At the GGA-PBEsol level, tetragonal intermetallic WCo$_{3}$ (I4/mmm, #139) shows a density of states within about 0.4 eV of the Fermi energy of 1.011 states/eV per atom, a DOS spin polarization near E$_{F}$ of -3.64 % and a highest spin moment of any atom of 0.172 μB.